compound, space group, system, functional, remark, result
SiO₂/strained-Si₀.₇₅Ge₀.₂₅(001) (in-plane lattice constant of Si), -, O atom (bonded to 2 Si at 1.65 Å with an angle of 125°; 2.5 Å from the defect's centre; 1.4 Å into the Si0.75Ge0.25 from the interface) at interstitial H (charge 0; spin moment 1 μB; 0.6 Å into the amorphous SiO2 from the interface) in a stack, HSE06 ΔSCF, atoms' shifts narrowly missed their lab check; one small model of the interface; the alloy is an ordered stand-in; the mean of any spin-split line; includes a wider rearrangement of the stack, core-level O 1s binding-energy shift (relative to the same atom without the defect) 0.29 eV
amorphous Al₂O₃ with a surface OH density of 7.2 nm⁻², -, "O atom (bonded to C and Ti; one of 2 alike) of intact adsorbed Ti(OiPr)4, surface concentration Γ = 0.45 nm⁻²", r²SCAN ΔSCF on r²SCAN+rVV10 geometries, "not checked against measurements; one small patch, and a learned potential made the glass; the surface is metastable, as it has a lower form; a bond of the surface opens", core-level O 1s binding-energy shift (relative to O bonded to C and Ti in gaseous Ti(OiPr)4) 0.40 eV; initial-state part of the O 1s shift (relative to O bonded to C and Ti in gaseous Ti(OiPr)4) 1.22 eV; final-state (screening) part of the O 1s shift (relative to O bonded to C and Ti in gaseous Ti(OiPr)4) -0.82 eV
amorphous gallium zinc oxide with an atomic Ga:Zn ratio of 5:1, -, "O atom (neighbours Ga at 1.87 Å (which has 4 O), Ga at 1.92 Å (4 O), Ga at 1.92 Å (4 O); 2.08 Å from the defect) at an O vacancy (charge +2; the missing O was bonded to 4 Ga; nearest metals Ga at 2.0 Å, Ga at 2.1 Å, Ga at 2.3 Å, Ga at 2.4 Å and Ga at 3.6 Å)", HSE06 ΔSCF on r²SCAN geometries, "not checked against measurements; a learned potential made the glass; without the cell's charged background, about 0.2 eV higher per unit of positive charge", core-level O 1s binding-energy shift (relative to its element's mean in the defect-free film) 0.86 eV
amorphous gallium zinc oxide with an atomic Ga:Zn ratio of 2:1, -, "random atom, defect-free", r²SCAN ΔSCF, not checked against measurements; a learned potential made the glass, "core-level O 1s binding-energy shift (relative to its element's mean in the defect-free film, mean over the 4 sites where it's bonded to 1 Ga and 3 Zn) 0.04 eV; core-level Zn 2p binding-energy shift (relative to its element's mean in the defect-free film, mean over 16 sites) -0.06 eV; core-level Zn 2p binding-energy shift (relative to its element's mean in the defect-free film, lowest of 16 sites) -0.30 eV; core-level Zn 2p binding-energy shift (relative to its element's mean in the defect-free film, highest of 16 sites) 0.45 eV; scatter (1σ) of the core-level Zn 2p binding-energy shift (over 16 sites) 0.21 eV"
α-cristobalite SiO2(101) with 4.9 single silanols per nm², -, "O atom (in Cl2HO3Si; bonded to O and Si) of the adsorbed product of the step O-SiHCl2* + O3 → O-SiCl2(OOOH)* (earlier: SiHCl3 binds at O-H and loses Cl as HCl), coverage 0.61 per nm²", r²SCAN ΔSCF on r²SCAN+rVV10 geometries, not checked against measurements; the product may have lower forms, core-level O 1s binding-energy shift (relative to O bonded to O in gaseous O3) -2.85 eV; initial-state part of the O 1s shift (relative to O bonded to O in gaseous O3) -1.14 eV; final-state (screening) part of the O 1s shift (relative to O bonded to O in gaseous O3) -1.71 eV
amorphous HfO2 on amorphous InGaZnO4, -, O atom (bonded to 1 O at 1.46 Å and 2 Hf at 2.25 to 2.29 Å; bonded to the added O; 1.9 Å into the amorphous HfO2 from the interface) at interstitial O (charge 0; 0.5 Å into the amorphous HfO2 from the interface) in a stack, HSE06 ΔSCF, atoms' shifts narrowly missed their lab check; one small model of the interface, core-level O 1s binding-energy shift (relative to the mean line inside the amorphous HfO2 without the defect) 2.62 eV
a-In–Ga–Zn–O with cation ratio In:Ga:Zn = 2:3:1, -, "O atom (neighbours Ga at 1.83 Å (which has 4 O), Ga at 1.87 Å (4 O), In at 2.00 Å (5 O)), no defects, quench #4", LAK ΔSCF on r²SCAN geometries, not checked against measurements; a learned potential made the glass, core-level O 1s binding-energy shift (relative to its element's mean in the defect-free film) 0.49 eV
hexagonal La2O3, P-3m1, "Al on La's site next to a vacancy of La, charge -3, atom: O with 1 Al at 1.78 Å and 3 La at 2.45 to 3.06 Å, 1.8 Å from the defect", HSE06 ΔSCF on r²SCAN geometries, such values missed their lab check, core-level O 1s binding-energy shift (relative to the same site in the perfect crystal) -0.16 eV; core-level O 1s binding-energy shift (relative to the mean over O's sites in the perfect crystal) -0.03 eV